Computed values

- Mg5Ag6Cd in C2/m: HSE06 volume 18.5 Å^3/atom
- SnSi5 in P3m1, neutral Sn monovacancy (site 1 of 2), in the tin-rich limit, using a cell of 36 atoms: r²SCAN formation energy E_f 1.88 eV
- PtCoO2 in R-3m, Zr-on-Pt substitution, 1/7 substitution: HSE06 D(E) averaged from about 0.4 eV below to about 0.4 eV above EF 0.128 states/eV per atom
- Ti2Ru3Ir3Al4 in Imm2, Rh-on-Ir substitution (next to 6 Al, 4 Ir, 2 Ru and 2 Ti), 1/6 substitution: r2SCAN+rVV10 substitutional energy -0.11 eV
- Ba2Zn2GeSn in P-6m2: BLYP D(E) averaged from about 0.4 eV below to about 0.4 eV above EF 0.287 states/eV per atom
- Mg4In3Ga2(110) surface in C2/m, 8.0 Å slab: HSE06 (remark: doubtful: the cells may differ in a second way, such as a distortion that only some of them made, so their differences needn't come from the stated change) work function Φ 4.02 eV
- ZrIrNiAl(110) surface in F-43m, 4.4 Å slab: GGA-PBEsol work function Φ 3.85 eV
- TiNiSi-type MnCoGe(010) surface, 3.7 Å slab: r²SCAN work function Φ 4.16 eV
- In5GaN6 in P2, Zn substituting for In (site 2 of 3), 1 in 10: HSE06 (remark: doubtful: it includes the strain energy of another functional's geometry) substitutional energy 1.86 eV
- BaH2Sn2O4 in P21/m, Pb substituting for Ba, 1 in 4: r²SCAN unit-cell edge length a 7.239 Å, lattice parameter b 5.740 Å, c 7.589 Å, average nearest-neighbor distance at the 5-coordinate dopant site 2.578 Å, relative variation of the volume per atom -1.160 %
- VTaO4 in I4_1md, Hf-on-Ta substitution, 1/6 substitution: TASK total magnetic moment per cell 11 μB, largest local spin magnetic moment μ_spin 1.984 μB
- Fe2Co2Al7 in C2/m: r²SCAN volume 13.2 Å^3/atom
- Si2CGe in Pmc21, neutral Si vacancy (site 3 of 4), 32-atom cell, from the pure elements: MACE-MPA-0 (machine-learned potential) (remark: doubtful: it relaxed to a cell whose proportions differ from the given one's by over 8%) formation energy E_f 1.40 eV
- CsHg2GaSe4(001) surface in I222, 13.7 Å slab: MS0 ionization potential (IP) 5.83 eV
- LaRhAsO in P4/nmm, neutral La vacancy, 32-atom cell, from the pure elements: r2SCAN+rVV10+SOC (remark: doubtful: it includes the strain energy of another functional's geometry) formation energy E_f 6.76 eV
- TaRhNi2 in Amm2, neutral Rh monovacancy, 32-site supercell: AM05 D(E) averaged from about 0.4 eV below to about 0.4 eV above EF 0.512 states/eV per atom
- LuZnSn2, (100)-oriented film, t ≈ 8 Å, outermost Lu atoms replaced with Y: WC D(E) averaged from about 0.2 eV below to about 0.2 eV above EF 0.598 states/eV per atom
- ThNiPb in F-43m: GGA-PBEsol shear modulus (VRH average) 50.65 GPa, modulus of elasticity (Hill average) 130.7 GPa, C11 220.2 GPa, C12 45.16 GPa, C44 34.53 GPa
- Mn2O3 in Ia-3, neutral Mn monovacancy (site 1 of 2), 40-site supercell: r²SCAN total magnetic moment per cell 57 μB, largest local spin magnetic moment μ_spin 3.470 μB
- Mo4S5Se2Te in Pm, 2D sheet, 3L: HISS (remark: doubtful) hole eff. mass (directional harmonic avg.) 0.514 mₑ
- Sr2Mg3Ag2 in C2/m, Zn-on-Mg substitution (next to 4 Ag and 2 Mg), 1/12 substitution: MS0 D(E) averaged from about 0.4 eV below to about 0.4 eV above EF 0.522 states/eV per atom
- CoNiGe4 in Fmmm: HSE12s D(E) averaged from about 0.4 eV below to about 0.4 eV above EF 0.253 states/eV per atom
- Yb3Co in Pnma, (100) surface, 7.1 Å film: HSE06 computed band-gap energy 0.00 eV
- Hf3RhCoCuAl3 in P-6, neutral Hf vacancy, 27-atom cell: r2SCAN+rVV10 D(E) averaged from about 0.4 eV below to about 0.4 eV above EF 0.500 states/eV per atom